Task: estimate the harmonic transition-state theory on r²SCAN+rVV10//rev-vdW-DF2 result for the surface reaction Rh(CH2CHCH2)3_ads → Rh(CH2CHCH2)2(CH2CHCH)_ads + H_ads on Rh(111) with 1.9 × 10¹⁴ cm⁻² of preadsorbed CH2CHCH2 (periodic surface cell of 1.57 square nanometres) (remark: the same calculation in rev-vdW-DF2 missed its lab check on clean surfaces' barriers; the barrier may be far too high, as the path may not begin at the reactant's lowest pose; any barrier to entering the layer is left out; the slab's lower magnetic state isn't used; may be too fast, as any rise to the separated fragments isn't counted).
Answer: log10(sr) at 300 °C, with sr the reactive sticking coefficient without blocking by the layer 0.0

Q: What does harmonic transition-state theory on RPBE//rev-vdW-DF2 give for the reaction Ti(CH3CH(CH3)O)4* → Ti(CH3CH(CH3)O)3* + CH3CH(CH3)O* on Si-terminated C54-TiSi2(111) precovered with 8.8 Si per nm² (periodic surface cell of 1.82 square nanometres) (remark: the search may have missed a lower arrangement of the layer; the path may rise further; only an estimate, as no saddle converged; may be too fast, as any rise to the separated fragments isn't counted)?
A: The log₁₀ of the surface reaction probability per collision from the gas phase at 300 °C is -12.0.

Q: What does harmonic transition-state theory on rev-vdW-DF2 give for chd* → cyclo[CH2CHCHCHCHCH]* + H* on Ir(111) at a PF3 precoverage of 2.9 nm⁻² (1.03 nm² cell, chd: 1,3-cyclohexadiene) (remark: this method missed its lab check on clean surfaces' barriers; any barrier to entering the layer is left out; may be too fast, as any rise to the separated fragments isn't counted)?
A: The log10(sr) at 300 °C, with sr the reactive sticking coefficient without blocking by the layer is 0.0.

Task: estimate the harmonic transition-state theory on RPBE//rev-vdW-DF2 result for the surface reaction CH3CH2OH_ads → CH3CH2O_ads + H_ads on Ru(0001) with 2.9 × 10¹⁴ cm⁻² of preadsorbed CH2CHCH2 (periodic surface cell of 1.02 square nanometres) (remark: any barrier to entering the layer is left out).
Answer: log10(sr) at 300 °C, with sr the reactive sticking coefficient without blocking by the layer -11.3

Task: estimate the harmonic transition-state theory on optB88-vdW//rev-vdW-DF2 result for elimination of one N(CH3)2 ligand from surface-bound Al(N(CH3)2)2(ethylcyclopentadienyl), leaving Al(N(CH3)2)(ethylcyclopentadienyl)* and N(CH3)2* on the Al/Ru-terminated (110) face of RuAl (remark: the same calculation in rev-vdW-DF2 missed its lab check on barriers).
Answer: log₁₀ of the surface reaction probability per collision from the gas phase at 300 °C 0.0

Task: estimate the harmonic transition-state theory on optB88-vdW//rev-vdW-DF2 result for the reaction Ni(iPr-dad)2* → Ni(CH3CH(CH3)NCHCHNC(CH3)CH3)(iPr-dad)* + H* on Ni/Si-terminated NiSi(111) precovered with 0.6 iPr-dad per nm² (1.54 nm² cell, iPr-dad: 1,4-diisopropyl-1,4-diazabutadiene) (remark: the same calculation in rev-vdW-DF2 missed its lab check on clean surfaces' barriers; any barrier to entering the layer is left out; may be too fast, as any rise to the separated fragments isn't counted).
Answer: log10(sr) at 300 °C, with sr the reactive sticking coefficient without blocking by the layer -0.8

Q: What does harmonic transition-state theory on rev-vdW-DF2 give for the surface reaction HCOOH_ads → HCOO_ads + H_ads on Mo(321) with 9.0 × 10¹⁴ cm⁻² of preadsorbed CO (periodic surface cell of 1.11 square nanometres) (remark: this method missed its lab check on clean surfaces' barriers; the layer has a lower arrangement that the search missed; the search may have missed a lower arrangement of the layer; any barrier to entering the layer is left out)?
A: The log10(sr) at 300 °C, with sr the reactive sticking coefficient without blocking by the layer is 0.0.

Task: estimate the harmonic transition-state theory on RPBE//rev-vdW-DF2 result for the reaction Sc(acac)3* → Sc(acac)2* + acac* on Al/Sc-terminated Al3Sc(111) precovered with 1.5 acac per nm² (2.03 nm² cell, acac: acetylacetonate) (remark: the saddle has no imaginary mode on a rigid slab; DFT didn't follow the whole path; may be too fast, as any rise to the separated fragments isn't counted).
Answer: log10(sr) at 300 °C, with sr the reactive sticking coefficient without blocking by the layer -29.2

Q: What does harmonic transition-state theory on RPBE//rev-vdW-DF2 give for the reaction AlH3(N(CH3)3)* → AlH2(N(CH3)3)* + H* on Al/Rh-terminated RhAl(110) precovered with 15.8 Al per nm² (1.01 nm² cell) (remark: the barrier may be too high, as the path starts above the reactants' lowest state; the surface itself rearranges; may be too fast, as any rise to the separated fragments isn't counted)?
A: The log₁₀ of the surface reaction probability per collision from the gas phase at 300 °C is -5.5.

Q: What does harmonic transition-state theory on optB88-vdW//rev-vdW-DF2 give for the dissociation of adsorbed SiH3OCH(CH3)2 into adsorbed SiH2OCH(CH3)2 and H on the Si/Ti-terminated Ti5Si3(0001) surface (remark: the same calculation in rev-vdW-DF2 missed its lab check on barriers; the saddle has no imaginary mode on a rigid slab; the program warned about an electronic state; the barrier may be too low, as DFT didn't follow the whole path; it probably has a faster way to split; the saddle is mainly another motion than the bond's breaking)?
A: The log₁₀ of the surface reaction probability per collision from the gas phase at 300 °C is 0.0.

Task: estimate the harmonic transition-state theory on rev-vdW-DF2 result for Al(acac)(CH3)2 → Al(CH3)2 + acac, all adsorbed on Pt(111) (acac: acetylacetonate) (remark: this method missed its lab check on barriers; a reactant or product has no intact minimum; further bonds break past the saddle).
Answer: log₁₀ of the surface reaction probability per collision from the gas phase at 300 °C 0.0

Q: What does harmonic transition-state theory on optB88-vdW//rev-vdW-DF2 give for the splitting of surface-bound MoO2Br2 into adsorbed MoOBr2 and one oxygen adatom on the silicon-terminated (112) face of tetragonal MoSi2 precovered with 8.1 chlorine atoms per square nanometer (periodic surface cell of 1.24 square nanometres) (remark: the same calculation in rev-vdW-DF2 missed its lab check on clean surfaces' barriers; the layer has a lower arrangement that the search missed; the surface itself rearranges; the layer rearranges into a higher form than its reference, and a lower one may exist; may include a further rebuilding of the surface; any barrier to entering the layer is left out; may be too fast, as any rise to the separated fragments isn't counted)?
A: The log10(sr) at 300 °C, with sr the reactive sticking coefficient without blocking by the layer is -1.0.

Task: estimate the harmonic transition-state theory on RPBE//rev-vdW-DF2 result for the reaction Cu(P(CH3)3)(Cp)* → Cu(P(CH3)3)* + (Cp)* on Al-terminated θ-CuAl2(001) precovered with 15.9 Al per nm² (periodic surface cell of 1.83 square nanometres) (remark: the saddle has no imaginary mode on a rigid slab; the saddle is mainly another motion than the bond's breaking; may be too fast, as any rise to the separated fragments isn't counted).
Answer: log₁₀ of the surface reaction probability per collision from the gas phase at 300 °C -2.5

Task: estimate the harmonic transition-state theory on optB88-vdW//rev-vdW-DF2 result for the reaction NiCp(NO)* → Ni(NO)* + (Cp)* on Si-terminated NiSi2(111) precovered with 7.8 Cl per nm² (1.15 nm² cell) (remark: the same calculation in rev-vdW-DF2 missed its lab check on clean surfaces' barriers; the surface itself rearranges; the layer rearranges into a higher form than its reference, and a lower one may exist; any barrier to entering the layer is left out; only an estimate, as no saddle converged; may be too fast, as any rise to the separated fragments isn't counted).
Answer: log10(sr) at 300 °C, with sr the reactive sticking coefficient without blocking by the layer -9.9

Q: What does harmonic transition-state theory on optB88-vdW//rev-vdW-DF2 give for the elementary step H2* → 2 H* on the Al-terminated (110) surface of Al3Ta bearing 8.6 preadsorbed Cl per nm² (periodic surface cell of 1.4 square nanometres) (remark: the same calculation in rev-vdW-DF2 missed its lab check on clean surfaces' barriers; the layer has a lower arrangement that the search missed; the surface itself rearranges; may include a further rebuilding of the surface; the saddle is mainly another motion than the bond's breaking)?
A: The log10(sr) at 300 °C, with sr the reactive sticking coefficient without blocking by the layer is -7.8.

Task: estimate the harmonic transition-state theory on rev-vdW-DF2 result for the reaction N2* → 2 N* on Si-terminated NbSi2(10-12) precovered with 5.9 N per nm² (periodic surface cell of 1.53 square nanometres) (remark: this method missed its lab check on clean surfaces' barriers; the surface itself rearranges; counts from the reactant's rearranged layer).
Answer: log10(sr) at 300 °C, with sr the reactive sticking coefficient without blocking by the layer -8.8